Calculated properties

When NH2O⁻ attack on cluster-modeled low-k organosilicate (SiF3-CH3) in water with Si-C bond rupture (plus 3 explicit H2O, etchant conc. 1 M, proceeding associatively) is calculated with ωB97M-V/C-PCM//B3LYP-D4 (remark: this method missed its lab check; the change with temperature is unreliable), the log10 of the Eyring rate per bond in s⁻¹ (80 °C, 1 mol/L of etchant) is -8.1.

We ran DLPNO-CCSD(T)/CBS//B3LYP-D4 plus ωB97M-V/SMD solvation on Si–N bond cleavage by aqueous OH⁻ in the silicon nitride cluster model Si(NH2)(OH)2-NHSiH3 (plus 3 explicit H2O, etchant conc. 1 M, proceeding associatively) (remark: this method missed its lab check; the change with temperature is unreliable; probably overstates the barrier, as another protonated group would leave first; ωB97M-V's Si-N barriers are far below those from measured etch rates) and found that its log10 of the Eyring rate per bond in s⁻¹ (80 °C, 1 mol/L of etchant) is 4.0.